Computed values

According to DFT-HSE06, Cs2Cu2Sb2Se5 (No. 2) has a calculated minimum direct band gap of 1.68 eV.